{"compound": "Ti5Ge3", "space_group": "P6_3/mcm", "system": "W_Ti (8-fold site), 1 in 20", "method": "OFR2", "density of states within about 0.4 eV of the Fermi level [states/eV per atom]": 0.727}
{"compound": "TaMoS4", "space_group": "Pmma", "method": "HSE06+D3(BJ)", "density of states within about 0.4 eV of the Fermi level [states/eV per atom]": 0.292}